Calculated properties

Ga dangling bond (backed by three As) with added F near the interface of Al2O3 on In0.5Ga0.5As(110), 0.8 Å into the In0.5Ga0.5As from interface 2, the lower (110) face of In0.5Ga0.5As against Al2O3 | hybrid DFT (HSE06) (remark: one site in one model; shallow levels aren't counted; a lower structure may be missing; a nearby site is lower; a lower state of another sort isn't counted) | q (E$_{VBM}$ ≤ E$_{F}$ ≤ E$_{CBM}$, In$_{0.5}$Ga$_{0.5}$As): 0.00 e